Simulation summary

| formula | symmetry | case | measured | theory | remark | result |
|---|---|---|---|---|---|---|
| ZrPb | Cmcm, orthorhombic | - | - | PBEsol | - | cell volume per atom 24.1 Å³ per atom |
| VFe₂ | I4/mmm, tetragonal | - | - | r2SCAN+SOC | doubtful | total magnetic moment per atom 1.13 μB per atom |
| Ge2STe | Cm | +1.5% biaxial strain in the (100) plane, other dimensions held | - | HSE06 | - | calculated direct band gap 1.174 eV; total energy per atom referenced to zero strain 3.590 meV atom⁻¹; average in-plane stress (tensile positive) 1.663 GPa |
| In₂Ga₂AsBi₃ | Pmm2, orthorhombic | on the lattice of In2Ga2AsSb3 | - | r²SCAN | - | average nearest-neighbor distance 2.650 Å; average distance from the Bi site to its 4 nearest neighbors 2.747 Å |
| Cs₂SI₄Br₂ | I4/mmm, tetragonal | - | - | r2SCAN+D3(BJ)-ATM | doubtful: it includes the strain energy of another functional's geometry | formation energy -1.05 eV atom⁻¹ |
| ZnAg₂SiS₄ | Pmn2₁, orthorhombic | - | ZnAg2SiS4 (monoclinic, Pc): band gap = 3.28 eV (direct) | PBEsol | - | calculated bandgap energy 1.33 eV |
| MnSnS4 | P2/m | +1.5% shear strain between [010] and [001] | - | HSE06 | - | largest local magnetic moment (spin contribution) 3.525 μ_B |
| InBSb₂ | P4̄m2, tetragonal | - | - | PET-MAD-S 1.6 (machine-learned potential) | - | bulk modulus 62 GPa |